When trigonal Ge1 Si1 in P3m1 is calculated with GW (G₀W₀@PBE), the calculated band-gap energy is 0.90 eV. Experimentally, Si0.5Ge0.5 (alloy, amorphous) has an optical gap of 1.43 eV (film, hydrogenated a-Si,Ge:H, about 50 at.% Ge, magnetron sputtered, Tauc plot).
We ran GGA-PBEsol on K2NiF4-type K2MgF4 and found that its V/N is 14.7 Å^3/atom.